Calculated properties

PBEsol on r²SCAN geometries predicts that Mo substituting for Ru (Mo$_{\mathrm{Ru}}$) in tetragonal Ru$_2$Al$_3$ intermetallic (No. 139) (rich limits set by the pure elements or spontaneous vacancies, ignoring other compounds) (remark: not checked against measurements) has a dissolution energy of Mo from bulk Mo (Ru-rich) of 1.90 eV and a dissolution energy of Mo from bulk Mo (Al-rich) of 0.22 eV.
DFT (r2SCAN) predicts that La substituting for Hf (La$_{\mathrm{Hf}}$) in hexagonal HfB$_2$ (hafnium diboride) (No. 191) (remark: not checked against measurements; may not be converged with the cell's size) has a solution energy of La relative to bulk La and bulk Hf of 4.80 eV.
RPBE on rescaled r²SCAN geometries predicts that interstitial C in Mo3Si (Pm-3n) (most stable site, C next to 1 Si and 1 Mo, C taken from diamond) (remark: not checked against measurements) has a solution energy E$_{sol}$ excluding zero-point energy of 3.35 eV.
HSE06 on r²SCAN geometries predicts that sp²-bonded amorphous BN with a single Sr interstitial (charge 0, mean over cells' lowest sites) (remark: not checked against measurements; the glass is a bond-switching model; the glass settled further in some cells) has a solution energy referenced to the isolated Sr atom of -3.57 eV.
RPBE on r²SCAN geometries predicts that Co substituting for Si (Co$_{\mathrm{Si}}$) in orthorhombic TiSi$_2$ (titanium disilicide) (No. 63) (the lowest of the inequivalent sites) (remark: not checked against measurements) has a solution energy of Co relative to bulk Co and bulk Si of -0.23 eV.
optB86b-vdW on r²SCAN geometries gives Na substituting for Ir (Na$_{\mathrm{Ir}}$) in tetragonal IrO$_2$ (iridium oxide) (No. 136) (remark: not checked against measurements) a solution energy of Na relative to bulk Na and bulk Ir of -0.30 eV.
PBEsol on r²SCAN geometries predicts that an In atom inserted into amorphous W$_{39}$Si$_{23}$N$_{38}$ (relaxed from the largest voids, mean over sites) (remark: not checked against measurements; a learned potential made the glass) has a solution energy relative to bulk In of 0.50 eV.
RPBE on r²SCAN geometries gives an Ga atom inserted into amorphous MoN (relaxed from the largest voids, mean over sites) (remark: not checked against measurements; a learned potential made the glass) a solution energy relative to bulk Ga of 0.70 eV.
RPBE on r²SCAN geometries predicts that Mo on Al's site in RhAl (Pm-3m) (rich limits set by the pure elements or spontaneous vacancies, ignoring other compounds) (remark: not checked against measurements) has a dissolution energy of Mo from bulk Mo (Rh-rich) of 1.54 eV and a dissolution energy of Mo from bulk Mo (Al-rich) of 3.12 eV.
r²SCAN on r²SCAN+rVV10 geometries gives one triplet O2 molecule in a-MgSiO$_3$ (at one cell's lowest site, centred 2.73 Å from the nearest atom of the undisturbed glass, closest contact O to Mg 2.68 Å) (remark: not checked against measurements; a learned potential made the glass; the search can miss sites where the gas takes an electron or reacts) an insertion energy (from the gas phase, negative when bound) of -0.04 eV.
DFT (r2SCAN) gives one Br atom captured by the Ti monovacancy in orthorhombic TiSi (titanium monosilicide) (No. 62) (Br next to 4 Si and 4 Ti, host Si displaced off the lattice sites, including the vacancy's formation, Br taken from Br2 gas, removed Ti referred to the pure element) (remark: not checked against measurements) a solution energy E$_{sol}$ excluding zero-point energy of 5.28 eV and a ZPE-corrected solution energy of 5.31 eV.
RPBE on r²SCAN geometries gives Mn substituting for Si (Mn$_{\mathrm{Si}}$) in orthorhombic ZrSi$_2$ (zirconium disilicide) (No. 63) (the lowest of the inequivalent sites) (remark: not checked against measurements) a solution energy of Mn relative to bulk Mn and bulk Si of 0.83 eV.
PBEsol on r²SCAN geometries predicts that Bi substituting for W (Bi$_{\mathrm{W}}$) in cubic WN (tungsten mononitride) (No. 221) (rich limits set by the pure elements or spontaneous vacancies, ignoring other compounds) (remark: not checked against measurements) has a dissolution energy of Bi from bulk Bi (W-rich) of 6.33 eV and a dissolution energy of Bi from bulk Bi (N-rich) of 5.24 eV.
DFT (r2SCAN) predicts that the Ar–vacancy complex in cubic Ir (iridium) (No. 225) (Ar next to 12 Ir, including the vacancy's formation, Ar taken from Ar gas) (remark: not checked against measurements) has a solution energy E$_{sol}$ excluding zero-point energy of 8.53 eV and a ZPE-corrected solution energy of 8.57 eV.
DFT (r2SCAN) predicts that an extra Ir atom in borophosphosilicate glass with three B and two P to 14 Si (charge 0, mean over cells' lowest sites) (remark: not checked against measurements; the glass is a bond-switching model) has a solution energy relative to bulk Ir of 4.13 eV and a solution energy referenced to the isolated Ir atom of -2.98 eV.
DFT (r2SCAN) gives Ge substituting for Nb (Ge$_{\mathrm{Nb}}$) in cubic NbC (niobium monocarbide) (No. 225) (rich limits set by the pure elements or spontaneous vacancies, ignoring other compounds) (remark: not checked against measurements) a dissolution energy of Ge from bulk Ge (Nb-rich) of 3.47 eV and a dissolution energy of Ge from bulk Ge (C-rich) of 3.41 eV.
DD-PBE0 on r²SCAN geometries predicts that an Fe atom inserted into amorphous Al$_2$O$_3$ (charge -1, Fermi level at mid-gap, mean over cells' lowest sites) (remark: not checked against measurements; a learned potential made the glass) has a solution energy referenced to the isolated Fe atom of 1.90 eV.
optB86b-vdW on r²SCAN geometries gives Sc substituting for Ti (Sc$_{\mathrm{Ti}}$) in cubic RuTi intermetallic (No. 221) (rich limits set by the pure elements or spontaneous vacancies, ignoring other compounds) (remark: not checked against measurements) a dissolution energy of Sc from bulk Sc (Ru-rich) of -1.34 eV and a dissolution energy of Sc from bulk Sc (Ti-rich) of 0.19 eV.
PBEsol on r²SCAN geometries predicts that an Ru atom inserted into amorphous Y$_2$O$_3$ (charge +4, Fermi level at mid-gap, mean over cells' lowest sites) (remark: not checked against measurements; a learned potential made the glass; the glass settled further in some cells) has a solution energy relative to bulk Ru of 4.10 eV and a solution energy referenced to the isolated Ru atom of -3.67 eV.
DFT (r2SCAN) gives an Ir atom inserted into amorphous MgAl$_2$O$_4$ (charge +1, Fermi level at mid-gap, mean over cells' lowest sites) (remark: not checked against measurements; a learned potential made the glass) a solution energy relative to bulk Ir of 4.12 eV and a solution energy referenced to the isolated Ir atom of -2.98 eV.
DFT (r2SCAN) predicts that a Ta interstitial defect (Ta$_{\mathrm{i}}$) in orthorhombic Mo$_2$C (dimolybdenum carbide) (No. 60) (remark: not checked against measurements; it pushes an atom of Mo off its site) has a solution energy of Ta relative to bulk Ta of 4.95 eV.
r²SCAN+rVV10 on rescaled r²SCAN geometries predicts that one Br atom captured by the Ni monovacancy in trigonal Ni$_2$Al$_3$ intermetallic (No. 164) (Br next to 7 Al, including the vacancy's formation, Br taken from HBr with release of H2, removed Ni referred to the pure element) (remark: not checked against measurements) has a solution energy E$_{sol}$ excluding zero-point energy of 4.36 eV and an energy of dissolution (r2SCAN ZPVE included) of 4.36 eV.
optB86b-vdW on r²SCAN geometries gives Ge substituting for Au (Ge$_{\mathrm{Au}}$) in cubic AuAl$_2$ (purple plague) (No. 225) (rich limits set by the pure elements or spontaneous vacancies, ignoring other compounds) (remark: not checked against measurements) a dissolution energy of Ge from bulk Ge (Au-rich) of 1.45 eV and a dissolution energy of Ge from bulk Ge (Al-rich) of 0.12 eV.
DFT (r2SCAN) predicts that Fe substituting for Rh (Fe$_{\mathrm{Rh}}$) in orthorhombic RhSi (rhodium silicide) (No. 62) (remark: not checked against measurements) has a solution energy of Fe relative to bulk Fe and bulk Rh of 1.42 eV.